Calculated properties

## Ge-doped polar orthorhombic Hf0.25Zr0.75O2 (Pca2₁) with Ge on 6.25% of cation sites, zero external stress, single Zr23Hf7Ge2O64 SQS cell, concerted ferroelectric switching by O migration across the cation layers via Pbcm
r2SCAN+rVV10 results
V/N_cation at the transition state: 32.53 Å^3
calculated band gap (at the transition state): 4.12 eV

## Hf0.5Zr0.5O2 in the antipolar orthorhombic phase, space group Pbca (No. 61), polar-phase (111) in-plane lattice, ε_∥ = +1%, this phase in its lowest-energy epitaxial orientation, single quasirandom Hf16Zr16O64 supercell
r2SCAN+rVV10 results
volume per cation site: 33.74 Å^3
half the trace of the in-plane stress tensor (tensile positive): 4.9 GPa

## antipolar orthorhombic (Pbca) ZrO2 with Ce on 9.38% of the cation sites, stress-free, one quasi-random Zr29Ce3O64 cell
r2SCAN+rVV10 results
volume per cation site: 34.36 Å^3

## Ce-doped polar orthorhombic HfO2 (Pca2₁) with Ce on 6.25% of cation sites, (111) film, biaxial strain ε = +3%, one Hf30Ce2O64 quasirandom cell, lowest-lying unconstrained +P to −P path found, 32 f.u.
r2SCAN+rVV10 results
V/N_cation at the transition state: 34.44 Å^3
calculated band gap (at the transition state): 2.51 eV